First-principles data

Formula & Symmetry & Case & Functional & Remark & Result \\
\hline
ordered Cd$_{0.5}$Zn$_{0.5}$Cl$_{2}$ & C2/m, no. 12 & (100) in-plane biaxial strain of +1.2% & PBE+D3(BJ) & - & strain energy 1.355 meV per atom; mean biaxial stress (tension positive) 0.954 GPa \\
Ca3Al2N4 & C2/c & +1% uniaxial strain along [001] & PET-OMat-S (machine-learned potential) & - & strain energy 0.590 meV per atom; tension-positive uniaxial stress 1.393 GPa \\
InPS$_{4}$ & I$\bar{4}$, no. 82 & (100) in-plane biaxial strain of +1.5%, no out-of-plane cell relaxation & PBEsol & - & strain energy 1.690 meV per atom; mean biaxial stress (tension positive) 0.726 GPa \\
Li$_{4}$Nb$_{3}$Mn$_{3}$Te$_{2}$O$_{16}$ & Cm, no. 8 & uniaxial strain ε = +1.2% along [010] & PET-OMat-S (machine-learned potential) & not the ground state & strain energy 0.779 meV per atom; tension-positive uniaxial stress 1.605 GPa \\
In$_{2}$Ga$_{5}$As$_{7}$ & P1, no. 1 & (100) in-plane biaxial strain of +2.4% & PET-MAD-S 1.6 (machine-learned potential) & - & strain energy 10.79 meV per atom; mean biaxial stress (tension positive) 2.811 GPa \\
InAlAsP & Pmm2 & +2% uniaxial strain along [100], other dimensions held & PET-OMAD-S (machine-learned potential) & - & strain energy 3.359 meV per atom; tension-positive uniaxial stress 2.230 GPa \\
W$_{3}$MoS$_{2}$Se$_{6}$ & P3m1, no. 156 & [1$\bar{1}$00] axis strained by -3%, remaining dimensions unchanged & PBE+D3(BJ) & - & strain energy 12.35 meV per atom; tension-positive uniaxial stress -6.974 GPa \\
Mg$_{2}$Cd$_{3}$SeTe$_{4}$ & Cm, no. 8 & uniaxial strain ε = +3% along [010] & PET-OMat-S (machine-learned potential) & - & strain energy 3.534 meV per atom; tension-positive uniaxial stress 1.124 GPa \\
Sc$_{2}$GeHfO$_{7}$ & Cm, no. 8 & (001) in-plane biaxial strain of +2%, no out-of-plane cell relaxation & PBE & - & strain energy 9.674 meV per atom; mean biaxial stress (tension positive) 5.746 GPa \\
CoNi$_{7}$Ge$_{4}$Si$_{4}$ & Pm, no. 6 & (010) in-plane biaxial strain of -2% & SevenNet-0 (machine-learned potential) & - & strain energy 1.976 meV per atom; mean biaxial stress (tension positive) -1.281 GPa \\
LaRu3Si2 & P6/mmm & +2% biaxial strain in the (10-10) plane & PET-OMat-S (machine-learned potential) & - & strain energy 12.11 meV per atom; mean biaxial stress (tension positive) 5.389 GPa \\
Ru5GeSi2 & P2/m & -2% biaxial strain in the (100) plane & MACE-MPA-0 (machine-learned potential) & - & strain energy 13.14 meV per atom; mean biaxial stress (tension positive) -7.963 GPa \\
ordered W$_{0.5}$Mo$_{0.5}$ & Pmm2, no. 25 & uniaxial strain ε = -2.4% along [010] & PET-OMAD-S (machine-learned potential) & - & strain energy 7.944 meV per atom; tension-positive uniaxial stress -6.854 GPa \\
Hf$_{3}$SiO$_{8}$ & Immm, no. 71 & uniaxial strain ε = +1.6% along [010] & SevenNet-0 (machine-learned potential) & - & strain energy 3.415 meV per atom; tension-positive uniaxial stress 5.868 GPa \\
Mo$_{5}$Ag & P2/m, no. 10 & uniaxial strain ε = +2% along [001] & MACE-MPA-0 (machine-learned potential) & - & strain energy 3.613 meV per atom; tension-positive uniaxial stress 3.594 GPa \\
ordered Ga$_{0.5}$Al$_{0.5}$As & P3m1, no. 156 & (0001) in-plane biaxial strain of +3% & GFN1-xTB (tight binding) & - & strain energy 15.49 meV per atom; mean biaxial stress (tension positive) 3.284 GPa \\